PBE gives Ga10MoNb in R-3 (cell parameters taken from NbMoAl10) a density of states within about 0.4 eV of the Fermi level of 0.241 states/eV per atom.
PBEsol predicts that HfAl2BaO6 in P4/mmm has a formation energy of -2.95 eV/atom.
PBEsol predicts that Sn2ZrN4 in R3m has a density of 6.841 g/cm³, a mean distance to the nearest neighbour of 2.112 Å, a lattice constant a of 6.421 Å, a lattice constant c of 15.69 Å and a mean distance from the Sn site to its first shell of neighbours of 2.182 Å.
PBE predicts that Ag2O3 in Fdd2 (-1% uniaxial strain along [001]) has an electron effective mass of 0.88 m_e.